First-principles data

Q: What does r²SCAN+rVV10 with HSE06 band edges give for a MoSe2/ZrSeS heterobilayer?
A: The conduction band lineup (MoSe2 measured from ZrSeS) is 1.02 eV.

In experiments on Co (fcc, Fm-3m), the work function is 5 eV.
Q: What does DFT-r2SCAN give for the (331) surface of Co (Fm-3m)?
A: The E_vac − E_F is 4.62 eV.

Task: estimate the r²SCAN+rVV10 result for a Fm-3m Pt(100)/Cm InGa3N4(010) [wurtzite (11-20)] stack (remark: this method failed a lab check: work of separation).
Answer: W_sep 2.91 J/m^2

Q: What does r²SCAN+rVV10 give for the PdSe2 homobilayer (remark: this method failed a lab check: work of separation)?
A: The work of separation W_sep is 0.414 J/m^2.